1. Sn2SeS3, ultrathin sheet, biaxial in-plane strain ε = +0.75%: PET-OMat-S (machine-learned potential) strain energy per atom 1.095 meV per atom, average in-plane stress σ_2D (+ tensile, − compressive) 0.576 N/m
2. monoclinic SnSi3O8 (space group C2/m), uniaxially strained by -1% along [010]: rigid-ion Morse (force field) strain energy per atom 1.036 meV per atom, longitudinal stress in uniaxial tension (+) or compression (−) -3.690 GPa
3. hexagonal WMoC2 (space group P63/mmc), +0.75% biaxial strain parallel to (0001): PET-OMat-S (machine-learned potential) strain energy per atom 2.584 meV per atom, half-trace of the in-plane stress tensor (compression negative) 5.165 GPa
4. PbSi2Ge3 (space group Cm), +1.5% biaxial strain in the (100) plane: MACE-MPA-0 (machine-learned potential) strain energy per atom 2.390 meV per atom, half-trace of the in-plane stress tensor (compression negative) 1.007 GPa
5. RuCoNiSi6 (space group Imm2), +1% biaxial strain in the (001) plane: PET-OMat-S (machine-learned potential) strain energy per atom 1.720 meV per atom, half-trace of the in-plane stress tensor (compression negative) 1.888 GPa
6. ZnSiO3 (space group Imm2), +2.4% biaxial strain in the (100) plane: MACE-MPA-0 (machine-learned potential) strain energy per atom 12.33 meV per atom, half-trace of the in-plane stress tensor (compression negative) 8.452 GPa
7. ScCu2InO4 (space group P-3m1), +3% biaxial strain in the (0001) plane: DFT-LDA strain energy per atom 14.79 meV per atom, half-trace of the in-plane stress tensor (compression negative) 5.966 GPa
8. trigonal Zn2SSe (space group P3m1), uniaxially strained by +1.5% along [11-20]: PET-OMat-S (machine-learned potential) strain energy per atom 1.227 meV per atom, longitudinal stress in uniaxial tension (+) or compression (−) 1.175 GPa
9. B2AsSb (space group P3m1), -2.4% biaxial strain in the (0001) plane: DFT (PBEsol) strain energy per atom 18.99 meV per atom, half-trace of the in-plane stress tensor (compression negative) -8.386 GPa
10. Cd2ZnS2Se (space group I-4m2), +1% biaxial strain in the (001) plane: DFT-LDA strain energy per atom 0.800 meV per atom, half-trace of the in-plane stress tensor (compression negative) 0.542 GPa
11. InGaAl2Sb4 (space group P-4m2), +2% uniaxial strain along [110]: DFT (PBE) strain energy per atom 1.935 meV per atom, longitudinal stress in uniaxial tension (+) or compression (−) 1.011 GPa
12. tetragonal GaAlP2 (space group P-4m2), -1.2% biaxial strain parallel to (110): rSCAN strain energy per atom 2.775 meV per atom, half-trace of the in-plane stress tensor (compression negative) -1.789 GPa